First-principles data

Crystal; System; Method; Result
gaseous AsEt⁻; doublet, anion of: ethylarsenic; ωB97X-D3(BJ); As–C interatomic distance (central atom to ligand) 2.004 Å
gaseous As(CF3)⁻; doublet, anion of: (trifluoromethyl)arsenic; ωB97X-D3(BJ); As–C interatomic distance 1.991 Å
gaseous AsMe2; name: dimethylarsenic; ωB97X-D3(BJ); "As–C interatomic distance (central atom to ligand) 1.961 Å; angle between two As–C bonds 96 degrees"
gaseous AsMe2(SMe)⁺; doublet, cation of: (methanethiolato)dimethylarsine; ωB97X-D3(BJ); "As–C interatomic distance (central atom to ligand) 1.926 Å; As–S interatomic distance 2.139 Å; angle between two As–C bonds 110 degrees; smallest carbon–arsenic–sulfur angle 105 degrees; widest angle at arsenic between As–C and As–S bonds 111 degrees"